[ωB97X-D3(BJ)] gaseous CF3CH2⁻, singlet, anion of: 2,2,2-trifluoroethyl radical: Hirshfeld charge on the CH2 group = -0.54 e, Hirshfeld charge on the C atom that bears no H = 0.09 e, least positive Hirshfeld charge on one F atom = -0.23 e, most positive Hirshfeld charge on one F atom = -0.16 e
[ωB97X-D3(BJ)] gaseous C3H6⁺, doublet, cation of: propene: Hirshfeld charge on the CH2 group = 0.42 e, Hirshfeld charge on the CH group = 0.29 e, Hirshfeld charge on the CH3 group = 0.30 e, Hirshfeld spin population on the CH2 group = 0.55, Hirshfeld spin population on the CH group = 0.33, Hirshfeld spin population on the CH3 group = 0.13